When the gas-phase reaction [AlCl2(NEt2)]2 → 2 AlCl2(NEt2) is calculated with ωB97M-V//PBE0-D3(BJ) (remark: not checked against measurements), the dissociation enthalpy at 298 K is 282.9 kJ/mol, the Gibbs energy of reaction at 298 K and 1 bar is 211 kJ/mol, the Gibbs energy of reaction at 500 K and 1 bar is 165 kJ/mol and the Gibbs energy of reaction at 700 K and 1 bar is 121 kJ/mol.